crystal	symmetry	case	method	remark	result
hydroxylated m-HfO2(-111) (2.3 terminal OH nm⁻², 2.3 bridging OH nm⁻²)	-	reaction O-H* + BH3 → O-BH2* + H2 (first ligand exchange), in-plane supercell area of 1.31 nm²	r2SCAN+rVV10	other bonds change too	ZPE(TS) − ZPE(adsorbed reactants) -0.14 eV; zero-point vibrational energy (ZPVE) correction to the transition state energy with respect to the isolated reactants 0.02 eV; zero-point contribution to the reaction energy, with reactants and products each at infinite separation -0.05 eV
adsorbate-free Mo(110)	-	band of the C-O stretch of O bonded to C and three Mo (one mode per cell) at the reacting site after the step W(CO)6 → W(CO)5* + CO*, in-plane cell area of 1.1 nm²	rev-vdW-DF2	such values missed their lab check in r2SCAN+rVV10; the product may have lower forms	harmonic frequency 1030 cm⁻¹
bare rutile SnO2(110)	-	C atom (in C9H17HfN2; bonded to 3 H and N; C-N 1.45 Å; one of 3 alike) of reacted HfCp(NMe2)3 (split into C9H17HfN2 (on O) and C2H6N (on Sn)), coverage 0.78 per nm²	r2SCAN+rVV10	other products may be lower	shortest C–H bond length 1.08 angstrom; longest C–H bond length 1.10 angstrom; vertical distance above the highest heavy atom of the adsorbate-free surface 4.5 angstrom
ZrCp(NMe₂)₃ on the bare (0001) face of Ru	-	undissociated, 0.99 molecules/nm²	r2SCAN+rVV10	partly dissociated, with a bond stretched by over 18%	sum of the net atomic Bader charges over the adsorbate -0.33 e
clean TiN(100) slab	-	Ta atom (bonded to 5 F, and to N of the surface) of intact adsorbed TaF5, surface coverage 0.86 nm⁻²	r2SCAN ΔSCF on r2SCAN+rVV10 geometries	not checked against measurements; less sure for a transition metal in a compound	Ta 4f7/2 BE shift from Ta with 5 bonded F neighbors in TaF5 vapor (WF of the adsorbate-free surface added) -7.52 eV; initial-state Ta 4f7/2 binding energy shift (vs. Ta bound to 5 F in gaseous TaF5, work function of the adsorbate-free surface added) -2.59 eV; final-state (FS) term of the Ta 4f7/2 CLS (ref. Ta bound to 5 F in TaF5 gas, adsorbate-free surface WF added) -4.93 eV
the transition state in the aqueous cleavage of the Si-O bond of Si(CH=CH2)(CH3)2-OSiH3 (a cluster model of a silylated oxide or low-k film) by H3PO4	-	3 further explicit waters, etchant at 1 mol/L, direct path with no adduct; at this point: Si-O forms, Si-O breaks and 3 H transfers	ωB97M-V/SMD//B3LYP-D4	-	Wiberg bond index of the Si–O bond to the leaving group 0.44; intrinsic atomic orbital (IAO) charge on the Si center 1.48 e; IAO charge on the leaving O -0.93 e; WBI of the forming Si–O bond 0.28
[Fe(C3H4N2)2(H2O)4]²⁺ dissolved in water	-	octahedral, quintet, ligand bound by 2 ring N, protonated at ring N ×2; ligand, in any protonation state: imidazole	ωB97M-V/SMD//B3LYP-D4 with no outer waters	-	net atomic charge of iron from intrinsic atomic orbitals 1.41 e; mean intrinsic atomic orbital charge per imidazole ligand 0.13 e; mean IAO charge of the aqua ligands 0.08 e; intrinsic atomic orbital (IAO) charge of the most positive hydrogen 0.431 e; unpaired spin population on the Fe atom 3.78
amorphous In-Ga mixed oxide with a molar In-to-Ga ratio of 3:1	-	In atom (bonded to 6 O; 3.88 Å from the defect) at an O vacancy holding one H (charge -1; as H on metal; the missing O was bonded to 4 In; nearest metals In at 2.0 Å, In at 2.3 Å, In at 2.3 Å, In at 2.3 Å and In at 3.6 Å)	HSE06 on r2SCAN geometries	such values missed their lab check, which had only other elements; a learned potential made the glass; it may ionize in a larger cell; metals trap two of the electrons, and in HSE06 such forms are almost never as stable as charge +1; the sign means little, as η is near 1	¹¹⁵In quadrupolar coupling constant C_Q -224 MHz
adsorbate-free Pt(111)	-	N atom (in C6H18N3Si; bonded to 2 C and Si) of reacted SiH(NMe2)3 (split into C6H18N3Si (on Pt) and H (on Pt)), surface coverage 0.94 nm⁻²	r2SCAN+rVV10	other products may be lower	N–C bond length 1.45 angstrom; N–Si bond length 1.72 angstrom; vertical distance above the highest heavy atom of the adsorbate-free surface 3.6 angstrom
amorphous In-Zn mixed oxide with a molar In-to-Zn ratio of 1:1	-	In atom (neighbours O at 2.12, 2.15, 2.16, 2.18 and 2.23 Å; nearest metal Zn at 3.01 Å; 4.53 Å from the defect) at an O vacancy holding one H (charge 0; as H on metal; the missing O was bonded to 1 In and 2 Zn; nearest metals Zn at 1.6 Å, In at 2.1 Å, Zn at 2.3 Å, In at 2.9 Å and Zn at 3.4 Å)	DFT (r2SCAN)	a learned potential made the glass; this form is never the stable one in HSE06	N_s↑ − N_s↓ in the atom's PAW sphere 0.003 electrons; p-electron spin moment of the atom within its PAW sphere 0.004 electrons; local d spin magnetization in the PAW sphere 0.001 electrons
ZrSiO4	I41/amd	P on Si's site next to Y on Zr's site, in its lowest form at each charge	hybrid DFT (HSE06)	the pair may not be bound; its two charges lie on unlike sites or axes; not checked against measurements	E(0/2−) - E_VBM 5.91 eV; d(E_T − E_V)/dp, 0/-2 level 24 meV/GPa; pressure coefficient of the (0/-2) transition level relative to the conduction band, as depth below the CBM 3 meV/GPa
N substituting for O near the SiO2/GaN interfaces on both polar faces	-	SiO2/GaN interface #2 (N-polar, (000-1)), 6.0 Å on the amorphous SiO2 side, bonded to 2 Si	hybrid DFT (HSE06)	one site in one model; this method missed its lab check	trap energy E_T − E_v in GaN band-edge reference, vertical transition 0 → -1 3.85 eV; relaxation energy after the vertical transition from charge 0 to -1 1.01 eV; trap energy E_T − E_v in GaN band-edge reference, vertical transition -1 → 0 1.56 eV; relaxation energy after the vertical transition from charge -1 to 0 1.28 eV; ΔQ (0/-1) 2.0 amu^½ Å
4H-SiC	P6_3mc	C_{Si}-Ti_{Si} pair, 4H polytype, charge -1, spin 1/2, on the quasi-cubic site of Si and the quasi-cubic site of Si, about C1 symmetry, nucleus: C with 3 Si at 1.84 to 1.85 Å and 1 Ti at 2.10 Å, 2.1 Å from the atom with the most spin	hybrid DFT (HSE06)	-	isotropic ¹³C hyperfine coupling constant -11.1 MHz; dipolar part of the ¹³C hyperfine interaction, (A∥ − A_iso)/2 0.77 MHz; spin density integrated over the atom's Voronoi cell 0.005 electrons; N_s↑ − N_s↓ in the atom's PAW sphere -0.002 electrons; atomic p spin population ρ_p (PAW sphere) -0.008 electrons
hexagonal La2O3	-	Al_{La}-V_{O} pair, charge +1, at a 6-fold site of O, C1 but nearly Cs symmetry, local vibrational mode: the 2nd highest of 4, mainly a stretch of O-Al	HSE06 at r2SCAN's lattice	its lab check passed, but had no case like this	harmonic vibrational frequency 663 cm⁻¹
hydroxylated α-Al2O3 (0001) facet with bridge-bonded OH at a surface concentration of 15.3/nm²	-	C atom (in C6H14O3V; bonded to 3 H and C; one of 4 alike) of the adsorbed product of the step O-H* + VO(OiPr)3 → O-VO(OiPr)2* + iPrOH, surface coverage 0.73 nm⁻²	r2SCAN on r2SCAN+rVV10 geometries	the product may have lower forms	net Bader charge of the carbon atom in the ground state 0.04 e; Bader charge of C with the core hole (hole charge included) -1.10 e; number of electrons gained by the adsorbate on core-hole formation from Bader analysis, which overestimates the charge transfer 0.15; difference between the highest and lowest initial-state C 1s shifts of like atoms 0.27 eV
C substituting for one Ti atom at a depth of 0.4 Å in Si/Ti-terminated TiSi(210)	-	lattice parameters b < c < a, C relaxed off-site	rev-vdW-DF2	-	height h of C above the top atoms of the bare surface -1.52 angstrom; off-centre displacement of the carbon atom 1.61 angstrom; C–Si NN distance 1.92 angstrom; C–Ti NN distance 2.08 angstrom; net Bader charge of C -2.01 e; maximum displacement of the host atoms 0.21 angstrom
ferroelectric LiTaO3	R3c	Ni_{Li}	DD-RSH-CAM	this charge state isn't settled	closest nickel–oxygen distance, charge state -1 2.01 angstrom; off-center displacement of Ni (charge state -1) 0.57 angstrom
cubic Sc2O3	Ia-3	Ru_{i}	hybrid DFT (HSE06)	a lower state may be missing; this method missed its lab check on levels	emission FWHM at 300 K for hole capture in charge state +1 0.78 eV
hydroxylated α-cristobalite SiO2(101) (single silanols, 4.9 OH/nm²)	-	Si atom (in CH5O3Si; bonded to H, O and C, and to O of the surface) of the adsorbed product of the step O-SiH2Me* + O3 → O-SiHMe(OOOH)* (earlier: SiH3Me binds at O-H and loses H as H2), surface coverage 0.61 nm⁻²	r2SCAN ΔSCF on r2SCAN+rVV10 geometries	not checked against measurements; the product may have lower forms	core-level Si 2p3/2 binding-energy shift (relative to Si bonded to 3 H and C in gaseous SiH3Me) 0.80 eV; initial-state part of the Si 2p3/2 shift (relative to Si bonded to 3 H and C in gaseous SiH3Me) 1.46 eV; final-state (screening) part of the Si 2p3/2 shift (relative to Si bonded to 3 H and C in gaseous SiH3Me) -0.66 eV
otherwise H-covered Si(001)-2×1	-	band of the twist of BH2 bonded to two Si (one mode per cell) at the reacting site after the step BH3(g) → BH2* + H* (at neighbouring atoms of two dimers in one row (bare Si and bare Si)), 2.4 nm² cell	DFT (PBEsol)	not checked against measurements; the product may have lower forms	IR intensity per cell with the field normal to the surface 0.3 km/mol
the aqueous equilibrium [MoO4]²⁻ + H3PO4 ⇌ [MoO3(HPO4)]²⁻ + H2O	-	ligand, in any protonation state: phosphate	ωB97M-V/SMD//B3LYP-D4 with 12 explicit outer waters plus a DLPNO-CCSD(T) correction found without them	not checked against measurements, and ωB97M-V/SMD's mean absolute error on binding constants is 2.5 log units	log_10 K (25 °C) 4.5
gaseous SiH2(NH2)	-	name: amidodihydridosilicon	binary-encounter-Bethe (BEB) theory on G0W0 levels//ωB97X-D3(BJ)	this method missed its lab check	total electron-impact ionization cross section at the peak 7.28 Å²
ordered Ga0.125Al0.875N	Cm	Au_{i}, ordered alloy	DD-RSH-CAM	a lower state may be missing; not converged with the cell's size; spin-orbit coupling matters here, and is left out; less sure for a partly filled d or f shell; this method missed its lab check	E(+/−) - E_VBM 4.98 eV; E_CBM - E(+/−) 1.01 eV
formation of SiHF2(OSiH3) and H2SO4 from SiHF2(SiH3) and S(O)2(OH)(OOH) in aqueous solution	-	1 M undissociated species in pure water, implicit solvent only	r2SCAN-D4/SMD//B3LYP-D4	checked against only a few measurements	G(products) − G(reactants) at 25 °C -556.8 kJ mol⁻¹